First-principles data

At the HSE06+D3(BJ) level, trigonal GaLiSTe in P3m1 (remark: doubtful: it includes the strain energy of another functional's geometry) shows a formation energy from the elements of -0.5 eV per atom.

At the MACE-MPA-0 (machine-learned potential) level, Ta5W in P-3m1 shows a formation energy from the elements of 0.0 eV per atom.

According to PBE+U, orthorhombic Co2Cs2Si2O7 in Pnn2 has a formation energy from the elements of -2.4 eV per atom.

According to DFT-r2SCAN, MgGa in C2/m has a formation energy from the elements of -0.1 eV per atom. Experimentally, MgGa (I41/a) has a formation enthalpy of -21.07 kJ/mol (derived from measured fusion and liquid mixing enthalpies, fusion and mixing calorimetry).

At the optPBE-vdW level, tetragonal Pt2Co in I41/amd (in the ferromagnetic phase) (remark: doubtful: it includes the strain energy of another functional's geometry) shows a formation energy from the elements of -0.1 eV per atom.

According to DFT-r2SCAN, monoclinic GaAlCo4La4 in C2 has a formation energy from the elements of -0.2 eV per atom.

At the PET-OMat-S (machine-learned potential) level, tetragonal Hg3CoTi4 in P4/mmm (remark: doubtful: it relaxed to a cell whose proportions differ from the given one's by over 8%) shows a formation energy from the elements of -0.1 eV per atom.

At the r2SCAN+rVV10 level, SnW2Se4Te2 in P3m1 shows a formation energy from the elements of -0.3 eV per atom.

According to RPA@r2SCAN, hexagonal PbTi4SiN2 in P-6m2 has a formation energy from the elements of -1.0 eV per atom.

According to SevenNet-0 (machine-learned potential), Rh4Sb4SeS3 in R3 has a formation energy from the elements of -0.6 eV per atom.

According to BLYP, monoclinic Bi2Ba in P21/m has a formation energy from the elements of -0.7 eV per atom.

At the DFT-PBEsol level, Pt3PdGe4 in Pm shows a formation energy from the elements of -0.5 eV per atom.

At the DFT (LDA) level, TiTaFeNi in F-43m shows a formation energy from the elements of -0.3 eV per atom.

At the MS-B86bl level, Nb3CoNi2Si3 in P3m1 (remark: doubtful: it includes the strain energy of another functional's geometry) shows a formation energy from the elements of -0.1 eV per atom.

According to DFT-PBEsol, monoclinic HgAg4Ge2S7 in Cc has a formation energy from the elements of -0.2 eV per atom.

According to DFT-PBEsol, monoclinic GaBiSn2Se2S3 in Cm has a formation energy from the elements of -0.4 eV per atom.

At the DFT-HSE06 level, Li9Mg2ZnO3 in P-3m1 (remark: doubtful: it includes the strain energy of another functional's geometry) shows a formation energy from the elements of -0.8 eV per atom.

According to DFT-r2SCAN, tetragonal Au5Hf3 in P4/mmm has a formation energy from the elements of -0.6 eV per atom.

At the vdW-DF level, LaNi2O4 in I41/a (remark: doubtful: it includes the strain energy of another functional's geometry) shows a formation energy from the elements of -2.0 eV per atom.

At the PET-OMat-S (machine-learned potential) level, orthorhombic Pb2AgAu2Cu3 in Amm2 shows a formation energy from the elements of 0.1 eV per atom.

According to BEEF-vdW, orthorhombic Ni6NbTi5 in Immm has a formation energy from the elements of -0.3 eV per atom.

At the DFT-PBEsol level, rhombohedral Al2Bi2BaO7 in R32 shows a formation energy from the elements of -2.3 eV per atom.

According to DFT-HSE06, W3PtS6Se2 in P3m1 (remark: doubtful: it includes the strain energy of another functional's geometry) has a formation energy from the elements of -0.4 eV per atom.

According to DFT-PBEsol, C24H14N2O2S2 in P21/c (remark: doubtful: it includes the strain energy of another functional's geometry) has a formation energy from the elements of -0.1 eV per atom.

At the DFT-PBEsol level, orthorhombic Ni8Y2SiGe in Immm shows a formation energy from the elements of -0.6 eV per atom.

At the DFT-r2SCAN level, trigonal SnZrS2Te2 in P-3m1 (remark: doubtful: it includes the strain energy of another functional's geometry) shows a formation energy from the elements of -0.8 eV per atom.

At the DFT-r2SCAN level, Ti2Nb6C4AsP3 in Cm shows a formation energy from the elements of -1.0 eV per atom.

At the optB86b-vdW level, tetragonal PbGeAs2 in I-42d (remark: doubtful: it includes the strain energy of another functional's geometry) shows a formation energy from the elements of 0.1 eV per atom.

According to r2SCAN+D3(BJ), orthorhombic Cu5AuAg2 in Amm2 has a formation energy from the elements of 0.1 eV per atom.

At the DFT-PBEsol level, URu3B2 in P6/mmm shows a formation energy from the elements of -0.4 eV per atom.

According to DFT-PBEsol, triclinic Cd2Hg2S2TeSe in P1 has a formation energy from the elements of -0.3 eV per atom.

At the DFT (LDA) level, PbGe3C2 in P3m1 (remark: doubtful: it includes the strain energy of another functional's geometry) shows a formation energy from the elements of 0.8 eV per atom.